Calculated properties

When Pb2SSe (P4/mmm, #123) (-1.2% (001) biaxial strain) is calculated with SCAN, the volume is 27.2 Å³/atom.
When MgCd2Zn3O6 (C222, #21) (applied [100]–[010] shear of +1.5%) is calculated with PBE, the mean NN distance is 2.040 Å, the minimum distance from Mg to its nearest neighbors is 1.994 Å and the maximum distance from Mg to its first-shell neighbors is 1.996 Å.
We ran PBEsol on CdSnO3 (C2/m) (+1% biaxial strain in the (010) plane) and found that its length of lattice vector a is 14.07 Å, its lattice parameter b is 3.269 Å, its lattice parameter c is 6.380 Å, its density is 6.548 g cm⁻³, its mean NN distance is 2.057 Å and its minimum distance from Sn to its nearest neighbors is 1.974 Å. Measurements on unstrained CdSnO3 (perovskite type, Pnma) find a density of 7.615 g/cm³ (X-ray cell volume).
We ran GFN1-xTB (tight binding) on Si2GeSn (Cm, #8) and found that its volume is 24.6 Å³/atom.
We ran vdW-DF2 on LiHg5O3F5 (R3m, #160) (fixed LiCd5O3F5 cell) (remark: doubtful) and found that its density of states within about 0.4 eV of the Fermi energy is 0.102 states/eV per atom.
We ran MACE-MPA-0 (machine-learned potential) on Pt2Ni2SiGe3 (Pm, #6) and found that its volume is 14.9 Å³/atom.
We ran PBEsol on Pb2ScNbO6 (Pmm2, #25) and found that its volume is 13.6 Å³/atom.
When Co3Mn (Pm-3m, #221) (under biaxial strain of +1% in the (001) plane, other dimensions fixed) is calculated with MEAM (force field), the strain energy per atom is 2.811 meV/atom and the ⟨σ∥⟩ (tension positive) is 3.939 GPa.
When Ga4TeSeS2 (P3m1, #156) (+1.6% (0001) biaxial strain) is calculated with PBE+D3(BJ), the computed min. direct gap is 0.269 eV.
We ran PBEsol on Ag (-3% axial strain in the [110] direction) and found that its density is 10.88 g cm⁻³, its mean NN distance is 2.779 Å, its minimum distance from Ag to its nearest neighbors is 2.779 Å, its maximum distance from Ag to its first-shell neighbors is 2.878 Å and its average transverse strain is 1.078 %. In the lab, unstrained Ag (Fm-3m) shows a density of 10.5 g/cm³ (pure).
When Li6NiV2F18 (C2/m, #12) is calculated with r2SCAN, the maximum spin magnetic moment on a single atom is 1.960 μB.
When CdZnO2 (P-4m2, #115) (+2.4% (001) biaxial strain) is calculated with PBEsol, the length of lattice vector a is 3.447 Å, the lattice parameter c is 4.715 Å, the density is 6.220 g cm⁻³, the mean NN distance is 2.043 Å, the minimum distance from O to its nearest neighbors is 1.994 Å and the maximum distance from O to its first-shell neighbors is 2.192 Å.